compound & system & method & remark & result \\
\hline
*AlClI$_3$ → *AlClI$_2$ + *I on the Al/Sc-terminated Al$_3$Sc(111) facet & - & rev-vdW-DF2 & further bonds break past the saddle & length of the breaking Al-I bond in the transition state 2.75 angstrom; abs(ν$_{imag}$) at the TS, rigid slab 59 cm⁻¹; Bader charge on the adsorbate in the transition state (net) -0.88 e; ZPE(TS) − ZPE(reactant state) -0.01 eV \\
low-density a-InGaZnO$_4$ (ρ = 5.24 g/cm³) & O atom (bonded to 1 In, 1 Ga and 1 Zn at 1.83 to 2.30 Å), quenched, defect-free, sample ID 5 & LAK on r2SCAN geometries & such values missed their lab check; a learned potential made the glass & NQCC C_Q for ¹⁷O 4.22 MHz \\